Computed values

When Ca3MgC6 (Pm) is calculated with TASK, the m$_h$* (harmonic average over directions) is 1.207 m_0.

When PbZr$_2$Sr$_2$BaO$_9$ (P3m1, no. 156) is calculated with PBEsol, the m$_h$* (harmonic average over directions) is 1.312 m_0.

We ran r²SCAN on the neutral P vacancy (site 1 of 3) in Y$_6$P$_5$As (C2/m, no. 12) (36-atom cell, from the pure elements) and found that its formation enthalpy is 3.60 eV.

When the Sn$_4$Rh(110) surface (Ccce, no. 68) (8.3 Å film) is calculated with r²SCAN, the mean nearest-neighbour distance is 2.664 Å, the vertical distance between the film's topmost and bottommost nuclei is 7.331 Å and the minimum nearest-neighbour distance is 2.633 Å.

When Cd substituting for Sr in BaSr2AlO4F (I4/mcm) (1 in 8) is calculated with HSE06, the calculated width of the largest electronic gap close to E$_F$ is 4.727 eV and the calculated HOMO-LUMO energy gap ΔE$_{HL}$ is 4.727 eV.

When CoZrTiSi$_2$ (F222, no. 22) is calculated with SevenNet-l3i5 (machine-learned potential), the Voigt–Reuss–Hill shear modulus is 50.39 GPa, the polycrystalline Young's modulus (Hill) is 135.7 GPa, the Voigt-Reuss-Hill Poisson ratio ν$_{VRH}$ is 0.346, the longitudinal sound velocity v$_l$ (polycrystalline) is 6.231 km s⁻¹, the aggregate shear-wave velocity V$_S$ is 3.022 km s⁻¹ and the Debye temperature from elastic constants is 407.3 K.

We ran r²SCAN on the Ac$_2$SrS$_2$H$_4$(100) surface (I4/mmm, no. 139) (8.3 Å film) and found that its valence band maximum below the vacuum level is 4.19 eV.

When a (100)-oriented film of Au$_5$Ni (about 13 Å thick ({100} on the underlying tetragonal axes), with Zn for the outermost Au) is calculated with HSEsol+SOC, the E$_{vac}$ − E$_F$ is 4.08 eV.

When a (100)-oriented film of Ru$_2$TaGe (about 8 Å thick (on the ordered crystal's own axes), with Os for the outermost Ru) is calculated with LDA, the E$_{vac}$ − E$_F$ is 4.85 eV.

When the Ga$_4$Ni$_3$Sr$_3$(11$\bar{2}$0) surface (R3m, no. 160) (20.5 Å film) is calculated with r²SCAN+rVV10 (remark: doubtful: it includes the strain energy of another functional's geometry), the surface energy per unit area is 1.22 J/m2.

When a Pb-for-Sb substitution in FeY$_6$Sb$_2$ (P$\bar{6}$2m, no. 189) (1 in 6) is calculated with MS-B86bl, the N(E) within ~0.4 eV of E$_F$ is 0.939 states/eV per atom, the spin polarisation near the Fermi level is 10.60 %, the net spin magnetic moment per cell is 0.393 μ_B and the largest local spin magnetic moment μ$_{spin}$ is 2.067 μ_B.

When the neutral Pd vacancy in Ga$_2$AgPd$_2$Sc (P$\bar{3}$m1, no. 164) (36-atom cell) is calculated with rev-vdW-DF2, the N(E) within ~0.4 eV of E$_F$ is 0.477 states/eV per atom.

We ran r²SCAN on BiNbZr$_6$ (Amm2, no. 38) and found that its calculated energy band gap is 0.00 eV.

We ran HSE06 on the CuNi$_2$(001) surface (I4$_1$/amd, no. 141) (15.7 Å film) and found that its N(E) within ~0.2 eV of E$_F$ is 0.173 states/eV per atom and its largest local spin magnetic moment μ$_{spin}$ is 0.944 μ_B.

When the Al$_2$Ga$_3$P$_4$Sb(010) surface (Cm, no. 8) (7.9 Å film) is calculated with HISS, the valence band maximum below the vacuum level is 6.01 eV.

We ran HISS on Mo$_3$BaSe$_3$ (P6$_3$/m, no. 176) and found that its calculated energy band gap is 0.00 eV.

We ran PBEsol on NiCoTaSi$_3$ (R3m, no. 160) and found that its formation energy per atom is -0.51 eV atom⁻¹.

When Sc$_4$AsTe$_3$Se (Cm, no. 8) is calculated with HSE06, the formation energy per atom is -1.47 eV atom⁻¹.

We ran HSE06 on a Nb-for-Zr substitution in AgAuZrMg (F$\bar{4}$3m, no. 216) (1 in 8) and found that its N(E) within ~0.4 eV of E$_F$ is 0.361 states/eV per atom.

We ran HSE06 on MnFe3 (P63/mmc) (remark: doubtful: it includes the strain energy of another functional's geometry) and found that its formation energy per atom is 0.13 eV atom⁻¹.

When a neutral Zr vacancy (site 2 of 5) in Zr12AgAl3 (P4/mmm) (32-atom cell, from the pure elements) is calculated with PBEsol, the formation enthalpy is 2.13 eV.

When Al$_4$CuCoRu$_2$ (P4mm, no. 99) is calculated with PET-OMat-S (machine-learned potential), the formation energy per atom is -0.54 eV atom⁻¹.

When a Fe-for-Cr substitution in hollandite-type Cr$_4$KO$_8$ (25% Fe) is calculated with LDA+U, the N(E) within ~0.4 eV of E$_F$ is 0.278 states/eV per atom, the spin polarisation near the Fermi level is 99.97 %, the net spin magnetic moment per cell is 11 μ_B and the largest local spin magnetic moment μ$_{spin}$ is 3.776 μ_B.

We ran r²SCAN on the CoHfGe(001) surface (Pnma, no. 62) (3.6 Å film) and found that its N(E) within ~0.2 eV of E$_F$ is 0.696 states/eV per atom.

When a freestanding sheet of In$_8$Te$_2$Se$_3$S$_3$ (Cm, no. 8) (2 layers) is calculated with MS1 (remark: doubtful), the valence band maximum below the vacuum level is 5.35 eV.

When a freestanding sheet of W$_2$NbS$_3$Te$_3$ (Cm, no. 8) (1 layer) is calculated with optB86b-vdW (remark: doubtful: it includes the strain energy of another functional's geometry), the formation energy per atom is -0.51 eV atom⁻¹.

When Sc2IrCo3 (R-3m) is calculated with r²SCAN, the lattice parameter along the a axis is 4.830 Å and the c lattice constant is 12.37 Å.

We ran SOGGA on a S-for-N substitution in U$_2$N$_2$Te (I4/mmm, no. 139) (1 in 10) (remark: doubtful: it includes the strain energy of another functional's geometry) and found that its substitution energy E$_{sub}$ is 2.60 eV.

When the RuNaRb$_2$F$_6$(110) surface (Fm$\bar{3}$m, no. 225) (6.0 Å film) is calculated with PBEsol, the largest local spin magnetic moment μ$_{spin}$ is 0.657 μ_B.

We ran r²SCAN on W$_2$TaHfC$_4$ (P$\bar{1}$, no. 2) and found that its volume is 11.0 A^3/atom.

When a neutral Br vacancy (site 6 of 6) in CsLi2YBr6 (P1) (30-atom cell, from the pure elements) is calculated with PBEsol, the formation enthalpy is 4.06 eV.

When a neutral Cu-on-Ag antisite (next to 8 Ag and 4 Cu) in Ag7Cu (I4/mmm) (32-atom cell) is calculated with HSE12, the N(E) within ~0.4 eV of E$_F$ is 0.228 states/eV per atom.